Tc3Co in Pm-3m by MACE-MPA-0 (machine-learned potential) -> transverse elastic wave velocity in the polycrystal 3.448 km s⁻¹, Debye temperature (elastic) 482.4 K
rucklidgeite (Bi2PbTe4), sheet, layer count 2 by r²SCAN+rVV10 -> computed minimum vertical band gap 0.925 eV
ZnHg2TeS2 in Imm2, (1 0 0) slab, thickness t = 8.6 Å by PBE -> computed minimum vertical band gap 1.147 eV
Ni2Cu4CoPt in P4/mmm by BLYP -> total magnetic moment per atom 0.30 μB/atom
W2SSe3 in P2/m, sheet, 2 layers by r2SCAN -> computed minimum vertical band gap 1.609 eV
PtS2, neutral S-on-Pt antisite in a sheet, supercell of 36 atoms at an in-plane biaxial strain of +2% by r2SCAN -> VBM depth below vacuum 5.79 eV
o-RuZrP, substitutional O impurity at the P site, with 25% oxygen by revPBE -> electronic density of states near the Fermi level (within about 0.4 eV) 0.627 states/eV per atom
SiGe in Imm2, substitutional Sb impurity at the Ge site, substitution level 1/16 by PBEsol -> substitutional energy 0.74 eV
GeSi11 in Pmm2, neutral O at an interstitial site, cell size N_atoms = 24 by HSE06 -> computed maximum gap around the Fermi energy 1.277 eV, computed HOMO-LUMO energy gap ΔEHL 1.277 eV
CrCuS2 in R3m, (11-20) slab, thickness t = 3.5 Å by PBE -> highest spin moment of any atom 3.063 Bohr magnetons
Si4Ge3C in P-43m by SCAN -> volume 18.0 Å³/atom
Mn2BaP2 in I4/mmm, (1 0 1) slab, thickness t = 3.6 Å by PBEsol -> total magnetic moment per atom 1.23 μB/atom